free-standing (111) slab of nonpolar orthorhombic (Pbcn) HfO$_{2}$ with 5 cation layers, hkl in the 4.9 × 5.7 × 5.2 Å cell setting, 1 HF/48 Å² adsorbed on each face; r2SCAN+rVV10 (remark: not checked against measurements; sensitive to the arrangement of H; the k-mesh can miss a band edge); average bulk-based EA of the two surfaces: 2.66 eV
gas-phase ion-pair formation e⁻ + TiCp(NH2)3 → TiCp(NH2)2⁺ + NH2⁻ + e⁻; ωB97M-V//ωB97X-D3(BJ) (remark: not checked against measurements); thermochemical threshold at 0 K: 8.70 eV
amorphous oxide with a metal composition of In:Ga:Zn = 4:1:1, O atom (bonded to 4 In at 2.06 to 2.47 Å), non-defective cell, melt-quench realization 1; r2SCAN with semicore states (remark: such values missed their lab check; a learned potential made the glass); ¹⁷O C_Q: 3.55 MHz
amorphous indium gallium oxide with an atomic In:Ga ratio of 1:1, Ga atom (neighbours O at 1.85, 1.91, 1.93, 1.95 and 1.96 Å; nearest metal Ga at 2.94 Å; 2.54 Å from the defect) at interstitial H (charge +1; as a hydroxyl; nearest metals Ga at 2.5 Å, Ga at 2.6 Å, In at 2.7 Å, In at 3.0 Å and In at 3.0 Å); LAK on r2SCAN geometries (remark: such values missed their lab check; a learned potential made the glass); gallium-71 quadrupolar coupling C_Q: 7.1 MHz; η (EFG): 0.89
clean Mo(110), reaction MoO2Cl2 → MoO2Cl* + Cl* at a full inhibitor layer of benzotriazole (bound by benzotriazole → C6H5N3*; 2.0 per nm²), surface cell area 1.54 nm², p = 10 Pa; transition-state theory on r2SCAN+rVV10 (remark: not checked against measurements; the inhibitors move aside, over an unknown barrier; the product can fall back, so it assumes a further step that takes 1 s; with estimated vibrations); log10 of net reaction events per site per second at 250 °C, disregarding competing reactions: -2.5; log10 of net reaction events per site per second at 400 °C, disregarding competing reactions: -1.9; log10 of net reaction events per site per second at 550 °C, disregarding competing reactions: -1.6
zinc-blende GeSi (F-43m), P on Ge's site, ordered model, charge +1; DFT-HSE06; onsite force constant Φ$_{ii}$ of the phosphorus atom along any direction: 12.6 eV/Å²
the gas-phase reaction AlMe2(OMe) → AlMe(OMe) + Me; a collision-limit estimate on ωB97M(2)//PBE0-D3(BJ) (remark: not checked against measurements); log10 of an upper bound on the high-pressure rate constant in s⁻¹ at 200 °C: -20.8; log10 of an upper bound on the high-pressure rate constant in s⁻¹ at 300 °C: -14.0; log10 of an upper bound on the high-pressure rate constant in s⁻¹ at 400 °C: -9.3
bare Cu(111) as against amorphous SiO$_{2}$ with 4.1 × 10¹⁴ OH/cm², initial uptake of bis(cyclopentadienyl)cobalt after the inhibitor acetylacetone (enol) (100 Pa; a full layer wherever it stays), gas-phase precursor at a pressure of 10 Pa; transition-state theory on rev-vdW-DF2//r2SCAN+rVV10 (no better than guessing on published processes) (remark: this method missed its lab check on sticking probabilities; first steps on ideal surfaces, not a film's selectivity; one patch of a glass that a learned potential made; the slab has a lower form; this approach missed its lab check on selectivity; uptake on Cu(111) is rough); log10(R_Cu(111)/R_SiO$_{2}$) for uptake at 150 °C: 6.7; log10(R_Cu(111)/R_SiO$_{2}$) for uptake at 250 °C: 4.2; log10(R_Cu(111)/R_SiO$_{2}$) for uptake at 350 °C: 2.6
amorphous indium zinc oxide with an atomic In:Zn ratio of 1:2, O atom (bonded to 3 In; to 3 In and 1 Zn without the defect; 3.87 Å from the defect) at an O vacancy (charge +2; the missing O was bonded to 4 In; nearest metals In at 2.1 Å, In at 2.2 Å, In at 2.4 Å, In at 2.8 Å and Zn at 3.0 Å); LAK on r2SCAN geometries (remark: such values missed their lab check; a learned potential made the glass; includes a lasting rearrangement of the glass); ¹⁷O C_Q: 3.13 MHz
amorphous oxide with a metal composition of In:Ga:Zn = 5:1:6, O atom (bonded to 3 In and 2 Zn; to 3 In and 1 Zn without the defect; 2.37 Å from the defect) at an O vacancy (charge 0; the missing O was bonded to 2 In and 2 Zn; nearest metals Zn at 2.1 Å, In at 2.3 Å, Zn at 2.3 Å, In at 2.5 Å and Zn at 2.9 Å); HSE06 on r2SCAN geometries (remark: such values missed their lab check; a learned potential made the glass; it may ionize in a larger cell); ¹⁷O C_Q: 2.19 MHz
a parallel bilayer of WS2 sliding from AbA BcB to AbA CaC stacking, at +1% biaxial strain, sites lettered from the bottom, anions in capitals; r2SCAN+rVV10 (remark: not checked against measurements); maximum interlayer shear stress: 441 MPa; 2D stiffness coefficient C11 of a single layer: 148.1 N/m; 2D stiffness coefficient C12 of a single layer: 33.2 N/m
Rh1 Si1 Ta1 (#62), relaxed using the r2SCAN functional, b the shortest axis and c the longest; HSE06 + Boltzmann transport with a constant mean free path (remark: the same calculation in r2SCAN missed its lab check; the mean Hall coefficient's sign depends on the scattering that is assumed); ordinary R$_{H}$ at 295 K (H ∥ a, low-field limit, negative if electron-like): 9.30 ×10⁻¹⁰ m³/C; 295 K ordinary Hall coeff. (low field, B along b, − for electrons, + for holes): 18.1 ×10⁻¹⁰ m³/C; ordinary Hall coefficient R$_{0}$ in the low-field limit (T = 295 K, H ∥ c, negative for electrons): -9.25 ×10⁻¹⁰ m³/C; ordinary Hall effect (OHE) coefficient averaged over orientations at 295 K (weak field, negative for electrons): 6.05 ×10⁻¹⁰ m³/C